DFT results

HfZrO4 (hafnium zirconate) [#7], Ag-on-Hf substitution (Ag_{Hf}), net spin 1 μB at charge 0 and 0 μB at charge -1 | HSE06 hybrid DFT (remark: such values missed their lab check) | relaxation energy (charge 0, from the geometry of charge -1) 0.94 eV | Huang Rhys factor (charge 0, from the geometry of charge -1) 22 | effective phonon energy (charge 0, along the 0/-1 configuration coordinate) 34 meV | relaxation energy (charge -1, from the geometry of charge 0) 1.36 eV | Huang Rhys factor (charge -1, from the geometry of charge 0) 31 | effective phonon energy (charge -1, along the 0/-1 configuration coordinate) 39 meV
α-gallium(III) nitride, Ca–vacancy complex (Ca_{Ga}–V_{Ga}), net spin 1 μB at charge -1 and 2 μB at charge -2, in a metastable form at charge -2 | r2SCAN meta-GGA (remark: one charge is never the lowest (negative U); the pair isn't bound at some charges; one charge would lose its carrier to a band; from an extrapolated curve; such values missed their lab check) | relaxation energy (charge -2, from the geometry of charge -1) 0.95 eV | Huang Rhys factor (charge -2, from the geometry of charge -1) 32
4H-carborundum, complex formed by a Sc-on-Si substitution and a vanadium-on-Si substitution, on the quasi-cubic site of Si and the quasi-cubic site of Si, net spin 1 μB at charge -1 and 2 μB at charge -2 | HISS (remark: the pair isn't bound at some charges; such values missed their lab check) | relaxation energy (charge -1, from the geometry of charge -2) 0.48 eV | Huang Rhys factor (charge -1, from the geometry of charge -2) 5.7 | effective phonon energy (charge -1, along the -1/-2 configuration coordinate) 78 meV | relaxation energy (charge -2, from the geometry of charge -1) 0.47 eV | Huang Rhys factor (charge -2, from the geometry of charge -1) 5.9 | effective phonon energy (charge -2, along the -1/-2 configuration coordinate) 74 meV
diamond-cubic germanium, B–vacancy pair (B_{Ge}–V_{Ge}), net spin 1 μB at charge -2 and 0 μB at charge -3 | HISS (remark: the pair isn't bound at some charges; such values missed their lab check) | relaxation energy (charge -2, from the geometry of charge -3) 0.11 eV | Huang Rhys factor (charge -2, from the geometry of charge -3) 9.0 | effective phonon energy (charge -2, along the -2/-3 configuration coordinate) 12 meV | relaxation energy (charge -3, from the geometry of charge -2) 0.17 eV | Huang Rhys factor (charge -3, from the geometry of charge -2) 13 | effective phonon energy (charge -3, along the -2/-3 configuration coordinate) 13 meV